PBE0-D3(BJ)//ωB97X-D3(BJ) gives the gas-phase dissociative ionization e⁻ + NiCl2(py) → NiCl2⁺ + pyridine + 2 e⁻ (py: pyridine) (remark: not checked against measurements; a ground state's spin is unsure) a thermodynamic energy threshold E_thr at 0 K of 12.65 eV.

scalar-relativistic PBE0 predicts that the H + K system (two neutral atoms in free space) (lowest state found, E(AB) − E(A) − E(B)) (remark: not checked against measurements) has a potential energy of interaction with the atoms 0.05 Å apart of 3925.0 eV, a potential energy of interaction with the atoms 0.07 Å apart of 2515.9 eV, a potential energy of interaction with the atoms 0.1 Å apart of 1507.7 eV, a potential energy of interaction with the atoms 0.125 Å apart of 1068.3 eV, a potential energy of interaction with the atoms 0.15 Å apart of 796.6 eV and a potential energy of interaction with the atoms 0.2 Å apart of 493.6 eV.

RPBE//rev-vdW-DF2 gives the decomposition of surface-bound CH2OH to surface-bound CH2 and OH on aluminum-terminated Al3Ti(110) a forward activation barrier from the adsorbed reactant of 0.77 eV.

HISS gives H_O in a-InZnO (In:Zn = 5:1) (remark: a learned potential made the glass; not checked against measurements; leaves out levels buried in the valence band; some of its traps are shallow in r2SCAN, and may ionise in a larger cell) a standard deviation over sites of the occupied Kohn-Sham defect level, charge -1 of 0.38 eV.

r2SCAN+rVV10 predicts that the reaction H2(g) + Cl* → H* + HCl(g) (exchange with a surface group; the two bonds swap partners) at a surface Si atom on chlorine-terminated Si(111) surface (periodic surface cell, 1.15 nm²) (remark: not checked against measurements) has an energy of adsorption before reaction, with negative values for bound states of -0.03 eV, an E(separated products) − E(separated reactants) of 0.75 eV, a pre-desorption reaction energy, from separated reactants to adsorbed products of 0.58 eV and an energy of desorption of the gaseous product of 0.17 eV.

r2SCAN meta-GGA gives an H atom (of a hydroxyl; nearest O at 0.980 and 2.00 Å; its O has Zn at 1.94 Å (which has 4 O), In at 2.23 Å (6 O), Ga at 2.33 Å (5 O)) at interstitial H (charge -1; as a hydroxyl; nearest metals Zn at 2.5 Å, Ga at 2.9 Å, In at 2.9 Å, Ga at 2.9 Å and In at 3.0 Å) in amorphous indium gallium zinc oxide with an atomic ratio of In:Ga:Zn = 3:1:2 (remark: such values missed their lab check, which had only other elements; a learned potential made the glass; it may ionize in a larger cell; metals trap two of the electrons, and in HSE06 such forms are almost never as stable as charge +1) a ²H quadrupole coupling constant C_Q of 0.252 MHz and an EFG asymmetry parameter η of 0.01.

RPBE//rev-vdW-DF2 gives an adsorbed layer of CH on Si-terminated C54-TiSi2(111) (cell cross-section 1.36 nm^2) (remark: not checked against measurements; the surface itself rearranges; at best metastable in rev-vdW-DF2) an E_f per adsorbate at 12.5 nm⁻² (average, referenced to CH4(g) and H2(g)) of 2.11 eV.

PBEsol on r2SCAN geometries predicts that S_Nb at the unstable stacking fault along the 1/2[1-11] slip path on (110) in Nb (space group Im-3m) (remark: not checked against measurements; a lower structure may be missing) has a segregation energy at the site closest to the fault plane (negative = bound) of -0.621 eV.

r2SCAN meta-GGA predicts that the hcp Ru(0001) / 7 atomic planes of Ta-terminated rock-salt TaN(111) / 3 atomic planes of hcp Ru(0001) / fcc Cu(111) junction (listed from the bottom up, matched at 12:9:12:13 surface cells, strained by up to 1.4%, each crystal's close-packed rows turned from the last one's by 30° then 30° then 16°) (remark: this method missed its lab check; an idealized interface; a lower structure may exist) has a Dupré work of adhesion WA between TaN and the Ru beneath it of 5.86 J m⁻², a work of adhesion (between the TaN and the Ru) of 5.74 J/m² and a Ru/upper Cu interface work of adhesion of 3.39 J m⁻².

HSE06 hybrid DFT gives the Mg_Si defect in Si2ON2 (space group Cmc21) an E_ZPL (electron capture, initial charge -1) of 4.76 eV, a Franck–Condon shift for electron capture at charge -1 of 1.14 eV, a mean phonon energy Eph for capture of an electron by the -1 charge state of 96 meV, a lower bound to the Huang-Rhys S factor for electron capture at a centre in charge state -1 of 11.9, a classical activation energy for non-radiative electron capture by a centre of charge -1 of 2.86 eV and an emission peak energy for radiative electron capture in charge state -1 of 3.62 eV.

r2SCAN+rVV10 predicts that initially bare MgO(100), after replacing 2.8 O per nm² by 2 F each (1.41 nm² cell) (remark: a rebuilt layer, which a real surface needn't reach) has an Ev of the slab's upper half relative to E_vac of -6.44 eV and a LUMO level of the upper half of the slab relative to vacuum of -1.55 eV.

HSE06 on r2SCAN geometries predicts that a Zn atom (neighbours O at 1.92, 1.98, 2.15, 2.22 and 2.30 Å; nearest metal Ga at 2.80 Å; 3.67 Å from the defect) at interstitial H (charge +1; as a hydroxyl; nearest metals Zn at 2.4 Å, Ga at 2.4 Å, Ga at 2.5 Å, Ga at 2.5 Å and Zn at 2.6 Å) in amorphous indium gallium zinc oxide with an atomic ratio of In:Ga:Zn = 1:3:6 (remark: such values missed their lab check; a learned potential made the glass; includes a lasting rearrangement of the glass) has a ⁶⁷Zn NQCC (C_Q) of 17.8 MHz and an EFG asymmetry parameter η of 0.58.

r2SCAN meta-GGA gives an O vacancy holding one H in amorphous In-Ga-Zn oxide (In:Ga:Zn = 4:1:1) (charge -1, with H bonded to Ga at 1.55 Å, and 2.48 Å from the nearest O) (remark: a learned potential made the glass; this method's wavenumbers just missed their lab check) an ω_max of H (harmonic) of 1897 cm-1 and a Bader charge of the hydrogen atom of -0.43 e.

harmonic transition-state theory on RPBE//rev-vdW-DF2 gives cyclo[CH2CH2CH2CHCH]* + * → cyclo[CH2CH2CHCHCH]* + H* over Co(0001) (remark: the reactant is unbound in this method, so this means little) a log10 kf(200 °C) in s⁻¹ of 7.7, a log10 kf(300 °C) in s⁻¹ of 8.6 and a log10 kf(400 °C) in s⁻¹ of 9.3.

HISS predicts that the V_O defect in monoclinic ZrO2 (O site with 3 Zr ligands, mean bond length 2.09 Å, net spin moment 1 μB when the charge is +1 and 0 μB when it is 0, metastable geometry at charge 0) (remark: such barriers missed their lab check, and real ones can be far lower) has a ΔEb for electron capture, q = +1 (classical, from potential energy curves along the configuration coordinate) of 0.06 eV and an electron capture barrier from Marcus theory (initial charge state +1) of 0.04 eV.

harmonic transition-state theory on rev-vdW-DF2 gives the reaction CH3C(CH)O* + O* → CH3C(C)O* + OH* on Rh(111) (remark: this method missed its lab check on barriers) a common logarithm of the rate constant of the forward reaction in s⁻¹ per site, at 200 °C and unit coverages of -1.1, a common logarithm of the rate constant of the forward reaction in s⁻¹ per site, at 300 °C and unit coverages of 1.4, a common logarithm of the rate constant of the forward reaction in s⁻¹ per site, at 400 °C and unit coverages of 3.1 and a log₁₀(k_−1/s⁻¹), reverse step, per site with θ = 1 for each reacting adsorbate, T = 300 °C of 3.5.

r2SCAN meta-GGA predicts that an In atom (with a share of the trapped electrons; neighbours O at 2.12, 2.17, 2.17 and 2.21 Å; nearest metal In at 2.84 Å; 3.59 Å from the defect) at interstitial H (charge -1; as a hydroxyl; nearest metals Ga at 2.6 Å, Ga at 2.6 Å, In at 2.8 Å, Ga at 3.1 Å and Ga at 3.1 Å) in non-crystalline In-Ga oxide of metal composition In:Ga = 1:5 (remark: not checked against measurements; a learned potential made the glass; metals trap two of the electrons, and in HSE06 such forms are almost never as stable as charge +1; without the cell's charged background, about 0.2 eV higher per unit of positive charge; with the core hole its sign may differ) has an initial-state chemical shift of the In 1s binding energy from its mean in the defect-free film of -0.08 eV and an initial-state chemical shift of the In 1s XPS binding energy from the same atom's defect-free value of 0.17 eV.

ωB97X-D3(BJ) predicts that gaseous Nb(NtBu)Cl3 (name: (tert-butylimido)trichloroniobium) has a Hirshfeld charge on Nb of 0.72 e, a Hirshfeld charge q(NtBu) of -0.12 e and a Hirshfeld atomic charge of each Cl of -0.20 e.

HSE06 hybrid DFT gives the C_Al defect in Al7BN8 (space group Cm) (ordered alloy, Wyckoff position 4b, coordinated by 4 N at an average distance of 1.90 Å) (remark: the host's gap may be too narrow; this method missed its lab check) a (+1/-1) transition level above the valence band of 3.40 eV and a (+1/-1) transition level below the conduction band of 1.65 eV.

LAK on r2SCAN geometries gives an O vacancy (charge +1; the missing O was bonded to 1 In, 1 Ga and 2 Zn; nearest metals Zn at 1.8 Å, Zn at 2.1 Å, In at 2.1 Å, Ga at 2.4 Å and Zn at 3.5 Å) in amorphous In-Ga-Zn oxide (In:Ga:Zn = 1:1:2) (remark: not checked against measurements; a learned potential made the glass; it may ionize in a larger cell; this form is never the stable one in HSE06) a standard deviation σ of the entire In, Ga and H hyperfine pattern in ESR of 20.9 mT, a square root of the second central moment of the full EPR spectrum due to In, Ga and H hyperfine interactions without the nucleus contributing most of 11.6 mT and a spin PR (fraction of the ~160-atom supercell) of 0.065.

G₀W₀@r2SCAN + r2SCAN relaxation energies gives interstitial Ni in Ta3N5 (space group Cmcm) (remark: a lower state may be missing; less sure for a partly filled d or f shell; not converged with the cell's size; not checked against measurements) a (+1/0) donor level above the valence band of 1.69 eV.

a collision-limit estimate on ωB97M(2)//PBE0-D3(BJ) predicts that the gas-phase reaction HfCp2(NMe2)2 → HfCp2(NMe2) + NMe2 (remark: not checked against measurements) has a common logarithm of an upper bound on the high-pressure-limit rate constant in s⁻¹ at 200 °C of -14.9, a common logarithm of an upper bound on the high-pressure-limit rate constant in s⁻¹ at 300 °C of -8.8 and a common logarithm of an upper bound on the high-pressure-limit rate constant in s⁻¹ at 400 °C of -4.6.

r2SCAN meta-GGA gives an In atom (bonded to 5 O; 2.67 Å from the defect) at interstitial H (charge +1; as a hydroxyl; nearest metals Zn at 2.2 Å, In at 2.5 Å, In at 2.6 Å, Ga at 2.6 Å and In at 2.7 Å) in am-InGaZnO4 (remark: such values missed their lab check, which had only other elements; a learned potential made the glass) an indium-115 quadrupolar coupling C_Q of -248 MHz and an EFG asymmetry parameter η of 0.68.

r2SCAN+rVV10 gives a gain peak (mostly the O-H stretch of hydrogen-bonded OH bonded to Si; the lower in wavenumber of 2 such) in the infrared difference spectrum (after less before, reacting groups only, field normal to the surface, 20 cm-1 line width) of the step O-H* + Si(nPr)(OMe)3 → O-Si(nPr)(OMe)2* + MeOH on amorphous SiO2 with a surface OH density of 4.1 nm⁻² (supercell cross-section 1.5 nm²) (remark: such values missed their lab check in r2SCAN+rVV10; one small patch, and a learned potential made the glass; the product may have lower forms) a harmonic vibrational wavenumber ν̃ of 3410 cm-1.

B2GP-PLYP-D3(BJ)//ωB97X-D3(BJ) predicts that the gas-phase dissociative ionization e⁻ + SnCl2(OMe2) → SnCl2 + Me2O⁺ + 2 e⁻ (remark: not checked against measurements) has a thermodynamic energy threshold E_thr at 0 K of 10.60 eV.

optB88-vdW//rev-vdW-DF2 predicts that the reaction Ir(CH2CHCH2)* + H* → Ir* + CH3CHCH2* on Si-terminated IrSi(011) (axes b < a < c) (remark: this method puts whole depositions too far uphill) has a reaction energy with each species adsorbed separately of 0.73 eV.

ωB97X-D3(BJ) gives the product complex for the gas-phase ligand-exchange reaction MoO2I2 + Al(CH3)3 → MoO2(CH3)I + Al(CH3)2I (spin multiplicity 1) a Mo-I bond length (bond that breaks during the reaction) of 2.80 Å, a Mayer bond order of the reaction's scissile Mo–I bond of 0.83, an Al-C bond length (bond that breaks during the reaction) of 4.45 Å, a Mayer bond order of the reaction's scissile Al–C bond of 0.00, a r_Mo–C (bond formed during the reaction) of 2.11 Å and a Mayer bond order for the molybdenum–carbon bond established in the course of the reaction of 1.11.

HSE06 on r2SCAN geometries gives an O atom (bonded to 4 In at 2.07 to 2.18 Å) in amorphous In-Ga oxide (In:Ga = 2:1) (defect-free, quenched sample 1) (remark: such values missed their lab check; a learned potential made the glass) a ¹⁷O C_Q of -2.44 MHz.

r2SCAN+rVV10 gives the etch step *MoO2 + *Cl → MoO2Cl(g) (the Mo is an adatom, and takes Cl from the terrace) on Mo(110) with 5.4 Cl per nm² on its terrace (1.12 nm² cell) (remark: not checked against measurements; the initial surface has a lower form; the open-shell product is less sure) a reaction energy including product desorption of 5.05 eV.

ωB97M-V/SMD//B3LYP-D4 gives the reaction in which Br2 in water oxidizes the indium–arsenic bond of the InAs model cluster InCl2(H2O)-AsH2 (3 additional explicit water molecules, 1 M etchant, stepwise oxidation, alternative to the lowest pathway found) (remark: this method missed its lab check; rough, as a constrained structure stands in for a saddle; the vibrations don't confirm a saddle; the metal has fewer neighbors than in many solids, so may react far more easily than its film; the metal may hold too few waters; ωB97M-V's barriers on metals are below measured ones) an effective activation Gibbs energy at 25 °C (maximum rise above the lowest preceding minimum, reactants included) of 23.4 kJ/mol.

ωB97M-V//ωB97X-D3(BJ) gives the reaction VO⁺(g) → V⁺(g) + O(g) (remark: not checked against measurements; unsure, as CCSD(T) disagrees) a D(0 K) of 5.48 eV.

rev-vdW-DF2//r2SCAN+rVV10 predicts that H2S on the chlorinated rutile TiO2(110) surface carrying 2.6 terminal and 2.6 bridging Cl atoms per nm² (undissociated, 0.87 molecules/nm²) (remark: not checked against measurements; depends on the slab's thickness) has an adsorption energy (negative if bound) of -0.81 eV.